Simulation summary

ZrAl3 in I4/mmm, self-supporting film (orientation (001), thickness 1.08 nm), D0₂₃ structure, 7 atomic layers, Al-terminated on both faces with the cut 2.14 Å above the next Al/Zr layer, 300 K, current along [110] by RPBE on rescaled r2SCAN geometries (remark: not checked against measurements) → ballistic conductance per width 7.87 G₀/nm, ballistic conductance per cross-sectional area 0.560 ×10¹⁵ S/m², ratio to the bulk's ballistic conductance per area 1.33, ratio to the bulk's conductivity (at the same constant relaxation time) 1.19
monoclinic HfO2 in P21/c, osmium dopant on a hafnium site (Os(Hf)), charge +1, spin 3/2, about C1 symmetry, nucleus: Os with 6 O at 1.89 to 2.05 Å, part of the defect and with the most spin by PBEsol on HSE06 geometries (remark: transition-metal guests' couplings missed their lab check; much of the isotropic part may be the PAW potential's error; the PAW potential made test molecules' isotropic parts too large; the orbital term is left out, and may be large; the isotropic part lacks core polarization) → isotropic ¹⁸⁹Os hyperfine coupling a -180 MHz
initially adsorbate-free Si(111)-(2×2) with adatoms and rest atoms, bearing 2.0 adsorbed HF per nm², removal of one surface atom as SiF(g), 1.53 nm² surface cell by RPBE//r2SCAN+rVV10 (remark: not checked against measurements; a rebuilt layer, which a real surface needn't reach; an upper bound) → removal energy (at the easiest site found, with any ligands taken from the surface) 4.32 eV
interstitial O near SiO2 on the (0001) and (000-1) faces of 4H-SiC, 2.2 Å into the 4H-SiC from interface 2, the C face, (000-1), of 4H-SiC against SiO2, bonded to 3 Si at charge +2, bonded to 1 C + 2 Si at charge -2 by DFT-HSE06 (remark: one site in one model; the defect moves or rebonds away from this site; its depth differs with its charge) → net spin moment (charge state +2) 0.00 μB, length of the O atom's shortest bond, to Si (charge state +2) 1.743 Å, intrinsic atomic orbital (IAO) charge of the O atom (charge state +2) -0.79 e
individual Ir adatom at the Os(0001) B-step with triangular microfacets by r2SCAN+rVV10 (remark: this method missed its lab check on barriers) → hopping barrier on the upper terrace 0.709 eV, hopping barrier along the step's foot 0.861 eV, barrier for descending the step by a hop, from its upper edge 0.235 eV, Ehrlich-Schwoebel barrier by a hop (descent saddle less terrace saddle) -0.408 eV
hydrolytic cleavage of the silicon–carbon bond in Si(OH)3-CH2Si(OH)3 (a molecular model for SiC or SiCO) by H3O⁺ in aqueous acid, dissociative mechanism, 3 additional explicit waters, etchant concentration 1 mol/L by ωB97M-V/SMD//B3LYP-D4 (remark: this method missed its lab check; no saddle was found, so a constrained structure stands in for it; probably too high, as the hydronium must stay beside the bond) → Gibbs energy of the third transition state relative to the separated reactants (Si-O forms and H transfer, 25 °C) 155.3 kJ/mol
H3O⁺-assisted acid hydrolysis of the B–N bond of B(NH2)2–NHB(NH2)2 in water, a cluster representation of boron nitride, explicit solvation by 3 further H2O, 1 mol dm⁻³ etchant, by an associative mechanism by ωB97M-V/C-PCM//B3LYP-D4 (remark: this method missed its lab check) → Gibbs energy of the reactant complex relative to the separated reactants (25 °C) -5.2 kJ/mol, Gibbs energy of the first transition state relative to the separated reactants (B-O forms, 25 °C) 20.6 kJ/mol, Gibbs energy of the first intermediate relative to the separated reactants (adduct, 25 °C) 4.2 kJ/mol, Gibbs energy of the second transition state relative to the separated reactants (H transfer, 25 °C) 12.6 kJ/mol, Gibbs energy of the second intermediate relative to the separated reactants (adduct, 25 °C) -33.3 kJ/mol, Gibbs energy of the third transition state relative to the separated reactants (H transfer, 25 °C) -26.9 kJ/mol
rhombohedral LaAlO3 in R-3c, Mg on Al's site next to N on O's site, charge +2 by DFT-r2SCAN (remark: such values missed their lab check) → initial-state O 1s binding-energy shift from the perfect crystal (one atom 5.4 Å from the defect's centre) 0.44 eV
Ag at the coincidence-site interface formed by joining Mo(110) to Ru(0001), 1.05 nm² of interface per solute atom, supercell with 15:16 surface cells, rotation angle 24.7°, in-plane strains in Ru of 3% and 0.9% by DFT-r2SCAN (remark: not checked against measurements; an idealized interface, with no sites tried inside the Ru) → segregation energy from a substitutional site in bulk Mo (negative if bound) (most stable site) -0.68 eV
reaction Ni(tmeda)Cl2* + Al(CH3)3* → Ni(tmeda)Cl* + Al(CH3)3Cl* on Al-terminated Ni2Al3(10-11), tmeda: tetramethylethylenediamine by rev-vdW-DF2 (remark: this method missed its lab check; only an estimate, as no saddle converged) → activation barrier from the separately adsorbed reactants 0.87 eV
Al2O3/SiO2 on Si(001), Si dangling bond (backed by three Si) (charge -1; 0.2 Å into the Si from the Si/SiO2 interface at the channel's upper face; nearest its centre are Si at 0.0 Å, Si at 2.4 Å and Si at 2.4 Å) in a stack by PBEsol on HSE06 geometries (remark: atoms' shifts narrowly missed their lab check; one small model of the interface) → initial-state Si 2p binding-energy shift caused by the defect (one atom 0.0 Å from the defect's centre) -1.06 eV, initial-state Si 2p binding-energy shift caused by the defect (mean over 2 atoms 2.4 Å from the defect's centre) -0.46 eV, initial-state Si 2p binding-energy shift caused by the defect (one atom 2.5 Å from the defect's centre) -0.58 eV, initial-state O 1s binding-energy shift caused by the defect (one atom 3.5 Å from the defect's centre) -0.49 eV, initial-state Si 2p binding-energy shift caused by the defect (one atom 3.7 Å from the defect's centre) -0.42 eV, initial-state Si 2p binding-energy shift caused by the defect (one atom 3.8 Å from the defect's centre) -0.40 eV
Ta(CH3)3Cl2* → Ta(CH2)(CH3)2Cl2* + H* on Cl-precovered, Si-terminated TaSi2(10-12) (7.9 Cl/nm²), surface cell area 1.53 nm² by RPBE//rev-vdW-DF2 (remark: the surface itself rearranges; counts from the reactant's rearranged layer; the top may be too high, as its layer is in a higher form than the reactant's; may include a further rebuilding of the surface) → energy of the transition state relative to the gas-phase reactant 3.45 eV
a-In–Ga–Zn–O with cation ratio In:Ga:Zn = 1:4:1, O atom (bonded to 1 In, 1 Ga and 1 Zn at 1.82 to 2.19 Å), undefected host, quenched structure no. 6 by DFT-r2SCAN (remark: such values missed their lab check; a learned potential made the glass) → quadrupole coupling C_Q of ¹⁷O 4.20 MHz, field-gradient asymmetry η 0.57
HfO2 (polar orthorhombic Pca2₁) doped with Nd on 6.25% of the cation sublattice and charge-balanced by vacancies on 1.56% of O sites, (001) film, 0% biaxial strain, Hf30Nd2O63 SQS cell, single domain, axis 1 = long axis, axis 3 ∥ P (fluorite reference) by r2SCAN+rVV10 (remark: not checked against measurements) → piezoelectric constant d33,f of a clamped film (along its normal) -3.98 pm/V
alpha-Al2O3, beryllium dopant on an aluminum site (Be(Al)), total magnetic moment 2 μB for q = +1 and 1 μB for q = 0 by DFT-r2SCAN (remark: this method missed its lab check) → transition level above valence band (+1/0) 0.21 eV, transition level below conduction band (+1/0) 6.94 eV
a-InGaO (In:Ga = 3:1), O atom (bonded to 3 In and 1 Ga at 2.05 to 2.16 Å), undefected host, quenched structure no. 6 by DFT-r2SCAN (remark: such values missed their lab check; a learned potential made the glass) → quadrupole coupling C_Q of ¹⁷O -1.80 MHz, field-gradient asymmetry η 0.52
amorphous InGaZnO4 quenched at 3 K/ps, Zn atom (bonded to 4 O; 3.40 Å from the defect) at an O vacancy with one H 2.1 Å away (charge -1; as H on metal; the missing O was bonded to 2 In, 1 Ga and 1 Zn; the metals nearest to the vacant site are In at 1.3 Å, In at 2.1 Å, Ga at 2.3 Å, Zn at 2.7 Å and Ga at 3.4 Å) by HSE06 on r2SCAN geometries (remark: such values missed their lab check; a learned potential made the glass; metals trap two of the electrons, and in HSE06 such forms are almost never as stable as charge +1) → quadrupole coupling C_Q of ⁶⁷Zn 22.4 MHz
zincite (ZnO), silver–sodium complex (Ag(Zn)–Na(Zn)), charge 0, spin 1, about Cs symmetry, nucleus: Zn with 4 O at 1.95 to 1.96 Å, 3.35 Å from the atom with the most spin, mean of 2 alike by DFT-HSE06 → net spin on the atom (in its Voronoi cell) 0.005 electrons, net s spin on the atom (in its PAW sphere) -0.003 electrons, net p spin on the atom (in its PAW sphere) -0.002 electrons, net d spin on the atom (in its PAW sphere) 0.010 electrons
α-quartz SiO2(0001) with 9.7 F per nm², etch step (*O)SiF3 + CF4(g) → *OCF3 + SiF4(g) (CF4 breaking the last Si-O back bond; once the site has reacted with 1 HF), 1.44 nm² cell by HSE06-D3(BJ)//r2SCAN+rVV10 (remark: one edge is a state of the slab's back) → lowest unoccupied level of the slab (after the step, with any gaseous product gone, relative to vacuum) -2.43 eV
a-In–Ga–Zn–O with cation ratio In:Ga:Zn = 5:1:6, O atom (bonded to 2 In and 2 Zn; 3.91 Å from the defect) at interstitial H (charge -1; as H on metal; nearest metals Zn at 1.6 Å, In at 2.0 Å, In at 3.3 Å, In at 3.3 Å and Zn at 3.4 Å) by DFT-r2SCAN (remark: such values missed their lab check; a learned potential made the glass; usually not the lowest form at this charge) → quadrupole coupling C_Q of ¹⁷O 5.02 MHz, field-gradient asymmetry η 0.31
a-GaZnO (Ga:Zn = 2:1), O atom (bonded to 2 Ga and 1 Zn at 1.86 to 1.92 Å), undefected host, quenched structure no. 5 by HSE06 on r2SCAN geometries (remark: such values missed their lab check; a learned potential made the glass) → quadrupole coupling C_Q of ¹⁷O 2.73 MHz
luzonite-type Ga0.75Al0.25As, niobium dopant on an aluminum site (Nb(Al)), ordered phase of the alloy by DD-RSH-CAM → distance from the Nb atom to its nearest neighbour, As (charge +2) 2.47 Å, displacement of the Nb atom from the lattice site (charge +2) 0.03 Å, distance from the Nb atom to its nearest neighbour, As (charge +1) 2.50 Å, displacement of the Nb atom from the lattice site (charge +1) 0.02 Å, distance from the Nb atom to its nearest neighbour, As (charge 0) 2.53 Å, displacement of the Nb atom from the lattice site (charge 0) 0.01 Å
alpha-GaN, lithium–sulfur complex (Li(Ga)–S(N)), total magnetic moment 1 μB for q = 0 and 0 μB for q = -1 by DD-r2SCAN (remark: such values missed their lab check) → relaxation energy (charge 0, from the geometry of charge -1) 0.63 eV, Huang Rhys factor (charge 0, from the geometry of charge -1) 15, effective phonon energy (charge 0, along the 0/-1 configuration coordinate) 36 meV, relaxation energy (charge -1, from the geometry of charge 0) 0.76 eV, Huang Rhys factor (charge -1, from the geometry of charge 0) 17, effective phonon energy (charge -1, along the 0/-1 configuration coordinate) 41 meV
the gas-phase oxidative addition IrH(PF3)3 + CH3CH2I → IrH(C2H5)I(PF3)3 by ωB97X-D3(BJ) → activation entropy at 298 K and 1 bar (from separated reactants, singlet path) -197.7 J/(mol K), zero-point contribution to the activation enthalpy (from separated reactants, singlet path) 1.7 kJ/mol